First-principles data

We ran r2SCAN meta-GGA on an O atom (bonded to 1 In and 2 Ga at 1.86 to 2.25 Å) in InGaZnO4 in a low-density amorphous state at 5.24 g/cm³ (undefected host, quenched structure no. 6) (remark: such values missed their lab check; a learned potential made the glass) and found that its quadrupole coupling C_Q of ¹⁷O is 5.74 MHz and its field-gradient asymmetry η is 0.80.